[evGW0@r2SCAN] PbIn2HgBr4 (space group C2/m, monoclinic): computed band gap Eg = 2.19 eV
[HSE12s] (10-10)-oriented Zn2AgAu2Sr surface (space group P-3m1, trigonal), 15.4 Å slab: computed band gap Eg = 0.00 eV
[HSE] (110)-oriented YSO surface (space group Cmce, orthorhombic), 7.7 Å slab: computed band gap Eg = 3.04 eV
[GGA-PBEsol] (10-10)-oriented Hg3Yb surface (space group P63/mmc, hexagonal), 11.2 Å slab (remark: 4f levels left out): computed band gap Eg = 0.00 eV
[DFT-LDA] (001)-oriented Ba2Si3O8 surface (space group P21/c, monoclinic), 13.9 Å slab: computed band gap Eg = 1.24 eV
[HSE] Al5Ni, (110) thin film, thickness ≈ 8 Å, Co substituted for the outermost Al: computed band gap Eg = 0.00 eV
[HISS] (100)-oriented IrRuBaGe2 surface (space group I-4m2, tetragonal), 17.1 Å slab: computed band gap Eg = 0.00 eV
[r²SCAN] GaCuPdBa (space group R3m, rhombohedral): computed band gap Eg = 0.00 eV
[BEEF-vdW] (100)-oriented TiNb3Hf2C6 surface (space group C2/m, monoclinic), 9.5 Å slab: computed band gap Eg = 0.00 eV
[vdW-DF-C09] Au4SrBa, (100) thin film, ~7 Å slab cut parallel to {11-20} of the hexagonal parent structure, with Ni occupying the outermost Au sites: computed band gap Eg = 0.00 eV
[GGA-PBEsol] (110)-oriented HfS surface (space group I41md, tetragonal), 17.9 Å slab: computed band gap Eg = 0.00 eV
[r2SCAN+D3(BJ)] HfMgAs2 (space group R-3m, rhombohedral): computed band gap Eg = 0.00 eV
[HSEsol+SOC] Ga2STe2 (space group Imm2), (100) surface, 8.2 Å film: computed band gap Eg = 2.25 eV
[HSE] (010)-oriented Ga4Ir2Sr3 surface (space group C2/m, monoclinic), 4.5 Å slab: computed band gap Eg = 0.00 eV
[HSE] (010)-oriented SnCuAgTe3 surface (space group P21/m, monoclinic), 6.4 Å slab: computed band gap Eg = 0.39 eV
[HSE06+D3] RuSe2 (space group C2/m, monoclinic), atomically thin sheet, 1-layer slab: computed band gap Eg = 1.71 eV; vs observed: bulk RuSe2 (Pa-3): optical gap = 1.0 eV (300 K, direct)
[AM05] MgCa4Sr, (110) thin film, approximately 8 Å thick, indexed in the unit cell of the ordered structure: computed band gap Eg = 0.00 eV
[GGA-PBEsol] Ba2AgIn2 (space group C2/m), (010) surface, 10.4 Å film: computed band gap Eg = 0.00 eV
[r²SCAN] GaBAs2 (space group P3m1, trigonal): computed band gap Eg = 0.38 eV
[HLE17] HgIn4P4S (space group R3m), (11-20) surface, 4.2 Å film: computed band gap Eg = 2.42 eV
[SOGGA] YbH2O2Cl (space group P21/m) (remark: 4f levels left out): computed band gap Eg = 4.63 eV
[HSE] La3FeGa3Ge2 (space group P-62m): computed band gap Eg = 0.00 eV
[r²SCAN] Co2Cu2In2BiSb (space group Pm): computed band gap Eg = 0.00 eV
[AM05] (11-20)-oriented CaMg2PBi surface (space group P3m1, trigonal), 8.9 Å slab: computed band gap Eg = 0.99 eV